LiBiCl4 in C2/m, monoclinic, free-standing 2D crystal, 2 layers
functional: HSE06
EA: 4.36 eV